DFT results

Task: estimate the DFT (r2SCAN) result for GaSbNAs in Pmn2$_{1}$.
Answer: lowest optical-branch frequency at the BZ center (negative for an imaginary mode) -177.4 1/cm